- Sc2IrNi2Pt [C2/m]: PET-OMat-S (machine-learned potential) heat of formation -0.76 eV/atom